compound & experiment & functional & highest phonon frequency as q → 0 including the nonanalytic term [1/cm] & zone-centre longitudinal optic mode frequency [1/cm] \\
\hline
rock-salt calcium oxide & zone-centre LO phonon = 577 cm⁻¹ & DFT-LDA & 569 & 569 \\